First-principles data

Compound & Case & Theory & Remark & Result \\
\hline
amorphous SiO₂ with 4.1 OH/nm² & reaction O-H* + (O)2InMe* → (O)3In* + CH4 (later ligand exchange; following O-H* + InMe3 → O-InMe2* + CH4 and then O-H* + O-InMe2* → (O)2InMe* + CH4; the grafted In is bonded to two O of the surface), slab model with a 1.45 nm² lateral cell & transition-state theory on HSE06-D3(BJ)//r2SCAN+rVV10 & r2SCAN+rVV10 missed its lab check on barriers; may be largely strain; one patch of a glass that a learned potential made & log10(k/s⁻¹) from the start of the reaction path at 100 °C -5.3; log10(k/s⁻¹) from the start of the reaction path at 200 °C -1.5; log10(k/s⁻¹) from the start of the reaction path at 300 °C 0.9; log10(k/s⁻¹) from the start of the reaction path at 400 °C 2.6 \\
H-terminated Si(001)-(2×1) with rebonded SB steps & reaction Si3H8(g) + H* → SiH3* + Si2H6(g) (exchange with a surface group; the molecule's Si atom gives one of its own H atoms to the leaving group, and takes the surface's) at a surface Si atom that is rebonded to a step, slab model with a 4.73 nm² lateral cell & transition-state theory on rev-vdW-DF2//r2SCAN+rVV10 & not checked against measurements; a lower path may exist & lg(k/s⁻¹), adsorbed state → TS, at 800 °C 4.5; lg(k/s⁻¹), adsorbed state → TS, at 1000 °C 5.8 \\
Si(001)-(2×1)-Cl surface & reaction GeH2(g) + Cl* → GeH2Cl* (insertion in a surface bond) at a surface Ge atom next to Ge, slab model with a 2.36 nm² lateral cell & transition-state theory on ωB97M-V//r2SCAN+rVV10 & not checked against measurements; a barrierless path may exist & lg(k/s⁻¹), adsorbed state → TS, at 800 °C 11.8; lg(k/s⁻¹), adsorbed state → TS, at 1000 °C 11.9 \\